Computed values

crystal & space group & case & theory & remark & result \\
\hline
aqueous-phase oxidation of SiH(OH)$_2$-SiH$_3$ (a model cluster for silicon) by ClO⁻ at the Si-Si bond & - & multistep oxidation in 1 M etchant with 3 extra explicit solvent waters & LC-ωPBE-D3(BJ)/SMD//B3LYP-D4 & this method missed its lab check; the change with temperature is unreliable; only the oxidant's O transfer was searched, and its Cl transfer may be much faster & log10 of the Eyring rate per bond in s⁻¹ (80 °C, 1 mol/L of etchant) 2.7 \\
short-circuited TiN(111)/wz-Al$_{0.67}$Sc$_{0.33}$N(0001)/TiN(111) heterostructure with each electrode terminated by its Ti plane & - & 8 cation planes thick, ordered alloy with zigzag chains of the rarer cation, rock-salt TiN strained to fit the film, single domain, with Mg in place of all the outermost cations at its top interface, polarized toward the top interface, planes counted from the interface that the polarization points away from & r2SCAN+rVV10 & not checked against measurements; the electrode is strained by up to 5.6%; an interface reacted & density of states at the Fermi level in cation plane 7 0.043 per eV per cation; density of states at the Fermi level in cation plane 8 0.026 per eV per cation \\
the reaction NH3* + F* → NH2* + HF* on Al/Cu-terminated θ-CuAl2(101) & - & - & rev-vdW-DF2 & this method missed its lab check; a lower minimum lies just before the saddle & activation barrier from the separately adsorbed reactants 1.35 eV \\
pristine (110) surface of rutile TiO$_2$ & - & ordered monolayer of the phosphonic acid C18H39O3P (R-PO(OH)2 → RPO3H* + H*, R = octadecyl, H* on a surface anion) & rev-vdW-DF2 & not checked against measurements; sensitive to the slab's thickness; a small difference, which magnifies errors; at one density or more, not every molecule is bonded to the surface; at one density or more, protons moved, so the layer isn't quite the equation's product & reaction energy per added molecule (on going from 3.49 to 5.23 per nm², negative if favourable) -2.1 eV \\
rhombohedral LAO & No. 167 & complex formed by Mg incorporated on the Al sublattice and interstitial H (Mg$_{\mathrm{Al}}$–H$_{\mathrm{i}}$), charge 0, C1 symmetry, local vibrational mode: the 3rd highest of 4, a bend or wag of H across its bond to O & r²SCAN & may depend on the cell's size and k-points & share of the mode's kinetic energy (on the defect's H) 0.97; angle of the motion from the c axis (for the defect's H) 45 degrees \\
zircon (ZrSiO$_4$) & - & complex formed by La incorporated on the Zr sublattice and a missing O atom (La$_{\mathrm{Zr}}$–v$_{\mathrm{O}}$), ground-state structure at each charge state q & HSE06 & not checked against measurements & transition level above the valence band top at a hydrostatic volume change of -1.5% (+1/-1) 3.678 eV; transition level above the valence band top at a hydrostatic volume change of +1.5% (+1/-1) 3.714 eV; transition level above the valence band top at -2% biaxial strain in the (001) plane (+1/-1) 3.736 eV; transition level above the valence band top at +2% biaxial strain in the (001) plane (+1/-1) 3.667 eV; transition level above the valence band top at -1% strain under uniaxial stress along [100] in the most favourable orientation (+1/-1) 3.694 eV; transition level above the valence band top at +1% strain under uniaxial stress along [100] in the most favourable orientation (+1/-1) 3.688 eV \\
interstitial Cl near the Si$_4$O$_5$N$_2$/Si(001) interface & - & 0.1 Å on the Si side of interface 2, coordinated by 1 Si at charge +1 and by 1 Si at charge -1 & HSE06 & one site in one model & net spin moment (charge state +1) 0.00 μB; length of the Cl atom's shortest bond, to Si (charge state +1) 2.062 Å; intrinsic atomic orbital (IAO) charge of the Cl atom (charge state +1) -0.24 e \\
amorphous In-Ga-Zn oxide (In:Ga:Zn = 5:1:6) & - & O atom (bonded to 1 In, 1 Ga and 1 Zn; 2.88 Å from the defect) at an O vacancy holding two H (charge +2; as one H on metal and a hydroxyl; the missing O was bonded to 4 Zn; nearest metals Zn at 1.9 Å, Zn at 1.9 Å, Zn at 2.0 Å, Zn at 2.0 Å and Ga at 3.6 Å) & HSE06 on r2SCAN geometries & such values missed their lab check; a learned potential made the glass & quadrupole coupling C_Q of ¹⁷O 4.46 MHz \\
Si(100)-p(2×2) (clean, buckled dimers) & - & N atom (bonded to 2 C and Zr; one of 2 alike) of intact adsorbed Zr(NEtMe)4, adsorbed at an areal density of 0.42/nm² & PBEsol ΔSCF on r2SCAN+rVV10 geometries & not checked against measurements; partly dissociated, with a bond stretched by over 18% & core-level N 1s binding-energy shift (relative to N bonded to 2 C and Zr in gaseous Zr(NEtMe)4) 0.19 eV \\
BCl$_3$ adsorbed on α-cristobalite SiO$_2$(101) with 4.9 OCH$_3$ per nm² & - & coverage 0.61 per nm², reacted: split into BCl2 (on O) and CH3Cl (with CH3 from the surface, unbound), 1 B-Cl bond opened & r2SCAN+rVV10 & not checked against measurements; other products may be lower & reactive adsorption energy from the gas (negative if exothermic) -1.25 eV \\
adsorbate-free Ti(0001) & - & reaction Ti(NMe2)4 → Ti(NMe2)3* + NMe2* (dissociative adsorption), A = 1.19 nm² per surface cell & rev-vdW-DF2//r2SCAN+rVV10 & not checked against measurements; its electronic state is in doubt; r2SCAN+rVV10's magnetism here may be an artefact & reaction energy (from the separated reactants to the product) -2.74 eV; reaction energy (from the separated reactants to the product, at the best site found) -3.09 eV \\
the aqueous cleavage of the Si-Cl bond of Si(SiH3)3-Cl (a cluster model of silicon after a halogen's etch) by HF & - & no further explicit waters, etchant at 1 mol/L, direct path with no adduct & ωB97M-V/SMD//B3LYP-D4 & this method missed its lab check & Gibbs energy barrier at 25 °C (largest rise from the reactants or any minimum reached first) 152.4 kJ/mol; log10 of the Eyring rate per bond in s⁻¹ (25 °C, 1 mol/L of etchant) -13.9; log10 of the second-order Eyring rate constant per bond in L mol⁻¹ s⁻¹ (25 °C, dilute limit) -13.9 \\
interstitial hydrogen just below the molybdenum (111) surface & - & 15.5 H/nm² adlayer (8 per cell), weakest-bound atom placed in its most stable position 2.15 to 4.3 Å beneath the surface, all others adsorbed & rev-vdW-DF2 & - & largest displacement of a host atom (in the cell, from all its H atoms together) 0.26 Å; strain energy of the host lattice (in the cell, from all its H atoms together) 0.71 eV \\
•N≡Ga3 dangling bond with an added F, near the interface of Al$_2$O$_3$ on GaN(0001) & - & interface 2 (Al$_2$O$_3$ on N-polar GaN(000$\bar{1}$)), 1.2 Å into the GaN & r²SCAN & one site in one model; the site was built around H, so may be tight; a lower structure may be missing; the passivant doesn't stay bonded at the defect; the defect moves or rebonds away from this site; its depth differs with its charge; not checked against measurements & passivation reaction energy (negative if exothermic) exchanging atoms with F2 molecules (Fermi level at mid-gap of GaN) -2.54 eV; passivation reaction energy (negative if exothermic) from HF, releasing 1/2 H2 (Fermi level at mid-gap of GaN) 0.27 eV \\
monoclinic arsenic selenide & No. 14 & Re incorporated on the As sublattice (Re$_{\mathrm{As}}$), occupying 4e with 3 Se neighbours at an average 2.43 Å & HSE06 & - & distance from the Re atom to its nearest neighbour, Se (charge +2) 2.28 Å; displacement of the Re atom from the lattice site (charge +2) 0.56 Å; distance from the Re atom to its nearest neighbour, Se (charge +1) 2.37 Å; displacement of the Re atom from the lattice site (charge +1) 0.54 Å; distance from the Re atom to its nearest neighbour, Se (charge 0) 2.30 Å; displacement of the Re atom from the lattice site (charge 0) 0.73 Å \\
amorphous GaZnO_x (Ga/Zn = 2/1) & - & nearest metal to an H on metal at an O vacancy holding one H (charge +1) & HSE06 ΔSCF on r2SCAN geometries & not checked against measurements; a learned potential made the glass; without the cell's charged background, about 0.2 eV higher per unit of positive charge; some sites include a lasting rearrangement of the glass & core-level Ga 2p binding-energy shift (relative to its element's mean in the defect-free film, mean over 23 sites where that is Ga) 0.05 eV; core-level Ga 2p binding-energy shift (relative to its element's mean in the defect-free film, lowest of 23 sites where that is Ga) -1.06 eV; core-level Ga 2p binding-energy shift (relative to its element's mean in the defect-free film, highest of 23 sites where that is Ga) 0.67 eV; core-level Ga 2p binding-energy shift (relative to its element's mean in the defect-free film, mean over the 18 sites where it's bonded to 3 O and 1 H) 0.13 eV; core-level Ga 2p binding-energy shift (relative to its element's mean in the defect-free film, mean over the 5 sites where it's bonded to 4 O and 1 H) -0.22 eV \\
rutile germania & No. 136 & Mn incorporated on the Ge sublattice (Mn$_{\mathrm{Ge}}$), charge 0, spin 3/2, about D2h symmetry, nucleus: Mn with 6 O at 1.88 to 1.91 Å, part of the defect and with the most spin & PBEsol on HSE06 geometries & transition-metal guests' couplings missed their lab check; the orbital term is left out, and may be large & isotropic ⁵⁵Mn hyperfine coupling a -115 MHz; axial ⁵⁵Mn hyperfine coupling b (A∥ = a + 2b) 5.95 MHz \\
clean (0001) surface of cobalt & - & surface Co atom (bonded to 9 Co, and to Cl of the adsorbate; level with the adsorbate-free surface's top heavy atom; one of 8 alike) beside reacted WCl6 (split into Cl4W (on Co) and 2 × Cl (on Co)), adsorbed at an areal density of 1.19/nm² & PBEsol ΔSCF on r2SCAN+rVV10 geometries & its lab check passed, but had no case like this; its calibration, in a metal, may not carry over; other products may be lower; about the mean of a spin-split line & core-level Co 2p3/2 binding energy (from the Fermi level, calibrated to one measured line) 778.10 eV \\
reaction Al(CH3CH(CH2)CH3)(EtCp)* → Al(CH3CH(CH2)CH3)* + (EtCp)* on Al-terminated Ni2Al3(10-11) & - & - & rev-vdW-DF2 & this method missed its lab check; an adsorbate's ring lies on the surface, and has nearly left its metal; no saddle, as the path falls straight to the products & energy of the proposed path's top above the adsorbed reactant 0.16 eV \\
N–H scission of adsorbed N,N'-dimethylacetamidine to adsorbed N,N'-dimethylacetamidinate and adsorbed H on Co/Si-terminated CoSi$_2$(110) & - & HMe-amd: N,N'-dimethylacetamidine, Me-amd: N,N'-dimethylacetamidinate & harmonic transition-state theory on r2SCAN+rVV10//rev-vdW-DF2 & the same calculation in rev-vdW-DF2 missed its lab check on barriers & log10 of the forward rate constant in s⁻¹ (200 °C) 7.6; log10 of the forward rate constant in s⁻¹ (300 °C) 8.7; log10 of the forward rate constant in s⁻¹ (400 °C) 9.5; log10 of the backward rate constant in s⁻¹ (300 °C, per site at unit coverages) 4.0; log10 of the reaction probability per collision from the gas (300 °C) 0.0 \\
hydroxylated alpha-Al$_2$O$_3$ (0001) carrying 15.3 × 10¹⁴ bridging OH/cm² & - & band of the O-H stretch of hydrogen-bonded OH bonded to two Al (the lower in wavenumber of 2 such; one mode per cell) at the reacting site after the step O-SiMe3* + AlMe3 → O-AlMe2* + SiMe4 (earlier: SiMe3(NMe2) binds at O-H and loses NMe2 as HNMe2), in-plane cell area of 1.4 nm² & GGA-PBEsol & not checked against measurements; the product may have lower forms & infrared intensity (per cell, field normal to the surface) 270 km/mol \\
aminated monoclinic HfO2(001), with 3.8 bridging NH2 and 3.8 bridging OH per nm² & - & F atom (in C4F5; bonded to C; F-C 1.33 Å; one of 4 alike) of reacted hexafluorobutadiene (split into C4F5 (on O) and F (on Hf)), coverage 0.95 per nm² & r2SCAN on r2SCAN+rVV10 geometries & the surface is metastable, as it has a lower form; other products may be lower & Bader charge of F (ground state) -0.68 e; Bader charge of F (with the core hole, counting its charge) 0.05 e; adsorbate's gain of Bader electrons with the core hole (which overstates the charge transfer) 0.15; range of the initial-state F 1s shifts over the like atoms (highest less lowest) 0.32 eV \\
Si–O bond cleavage by H$_3$PO$_4$ in the low-k organosilicate cluster model Si(CH$_3$)(OH)$_2$-OSiH$_3$ in aqueous solution & - & etchant at 1 mol/L, no additional explicit waters, direct adduct-free path & r2SCAN-D4/SMD//B3LYP-D4 & this method missed its lab check & Gibbs energy barrier at 25 °C (largest rise from the reactants or any minimum reached first) 97.7 kJ/mol; log10 of the Eyring rate per bond in s⁻¹ (25 °C, 1 mol/L of etchant) -4.3 \\
hydroxylated ($\bar{1}$11) face of monoclinic-phase ZrO$_2$ bearing 4.5 bridging OH groups per square nanometer & - & N atom (bonded to 2 C and Hf, and to Zr of the surface; one of 2 alike) of intact adsorbed Hf(NMe2)4, adsorbed at an areal density of 0.75/nm² & HSE06 ΔSCF on r2SCAN+rVV10 geometries & its lab check passed, but had no case like this; a bond of the surface opens & core-level N 1s binding energy (from the vacuum level of the adsorbate-free surface, calibrated to one measured line) 402.48 eV \\
C out-diffusion at the stepped Ru(10$\bar{1}$5) surface & - & 1.0 C atoms/nm², from the most stable subsurface site within 2.15 Å of the surface to the most stable surface site & RPBE on rescaled rev-vdW-DF2 geometries & not checked against measurements; a lower route may have been missed; not the effective barrier, as the route passes a lower minimum that would trap the atom & energy of the saddle point relative to the starting site (without zero-point energy) 0.09 eV \\
buckled-dimer Si$_{0.5}$Ge$_{0.5}$(100)p(2×2) surface without adsorbates & - & C atom (bonded to 2 O, and to Ge of the surface) of intact adsorbed CO2, adsorbed at an areal density of 0.82/nm² & r2SCAN on r2SCAN+rVV10 geometries & one random arrangement of the alloy; less sure, as electrons probably drifted into a level that the hole pulls down & Bader charge of C (with the core hole, counting its charge) 0.51 e; adsorbate's gain of Bader electrons with the core hole (which overstates the charge transfer) 0.65 \\
decomposition of adsorbed SiH$_2$I$_2$ to adsorbed SiH$_2$I and adsorbed I on silicon-terminated tetragonal WSi$_2$(112) with 5.6 preadsorbed iodine atoms per square nanometer & - & in-plane cell area 1.24 nm² & r2SCAN+rVV10//rev-vdW-DF2 & the same calculation in rev-vdW-DF2 missed its lab check on clean surfaces' barriers; the surface itself rearranges; the layer rearranges into a higher form than its reference, and a lower one may exist; an adsorbed state may be short-lived; the layer has a lower arrangement that the search missed; may include a further rebuilding of the surface & reverse activation barrier from the separately adsorbed products 1.19 eV \\
amorphous In-Ga-Zn oxide (In:Ga:Zn = 10:1:1) & - & In atom (neighbours O at 2.05, 2.09, 2.11, 2.16 and 2.24 Å; nearest metal In at 3.13 Å; 3.68 Å from the defect) at an O vacancy (charge +2; the missing O was bonded to 3 In and 1 Ga; nearest metals Ga at 2.0 Å, In at 2.3 Å, In at 2.4 Å, In at 2.9 Å and In at 3.5 Å) & r²SCAN & such values missed their lab check, which had only other elements; a learned potential made the glass; includes a lasting rearrangement of the glass & quadrupole coupling C_Q of ¹¹⁵In 272 MHz; field-gradient asymmetry η 0.64 \\
Si–N bond-breaking reaction of the SiCN model cluster Si(CH$_2$SiH$_3$)(OH)$_2$-NHSiH$_3$ with HO$_2$⁻ (O–O bond retained) in water & - & microsolvated by 3 extra waters, 1 mol/L etchant, associative route & PBE0-D3(BJ)/SMD//B3LYP-D4 & this method missed its lab check; ωB97M-V's Si-N barriers are far below those from measured etch rates & Gibbs energy barrier at 25 °C (largest rise from the reactants or any minimum reached first) 60.8 kJ/mol; log10 of the Eyring rate per bond in s⁻¹ (25 °C, 1 mol/L of etchant) 2.1 \\
the product complex of the gas-phase ligand exchange Co(tmeda)Cl2 + Al(C2H5)3 → Co(tmeda)(C2H5)Cl + Al(C2H5)2Cl & - & quartet; tmeda: tetramethylethylenediamine & ωB97X-D3(BJ) & - & Co-Cl distance (bond that the reaction breaks) 3.04 Å; Co-Cl Mayer bond order (bond that the reaction breaks) 0.13; Al-C distance (bond that the reaction breaks) 4.15 Å; Al-C Mayer bond order (bond that the reaction breaks) 0.00; Co-C distance (bond that the reaction forms) 1.99 Å; Co-C Mayer bond order (bond that the reaction forms) 0.98 \\
cubic indium(III) oxide & - & complex formed by Mo incorporated on the In sublattice and an O interstitial (Mo$_{\mathrm{In}}$–O$_{\mathrm{i}}$), ground-state structure at each charge state q & HSE06 & the supercell may bias an open shell's anisotropy; not checked against measurements & slope of the formation energy with tensile biaxial strain in the (001) plane (charge 0, minimum over orientations) -24 meV/%; slope of the formation energy with tensile biaxial strain in the (001) plane (charge 0, maximum over orientations) -9 meV/%; slope of the formation energy with tensile strain under uniaxial stress along [110] (charge 0, minimum over orientations) -44 meV/%; slope of the formation energy with tensile strain under uniaxial stress along [110] (charge 0, maximum over orientations) 38 meV/% \\
cubic tungsten & No. 223 & vacancy-assisted Be migration, replacing tungsten, with a tungsten-site vacancy as its partner & RPBE on r2SCAN geometries & the same calculation in r2SCAN missed its lab check on differences between solutes & activation energy of diffusion with equilibrium vacancies 5.81 eV; activation energy of diffusion at a fixed vacancy concentration 2.34 eV \\